Calculated properties

rock-salt ZnO in Fm-3m, V substituting for Zn, 3.7% V
functional: r²SCAN
M_tot per cell: 2.926 Bohr magnetons
largest atomic spin magnetic moment: 2.354 Bohr magnetons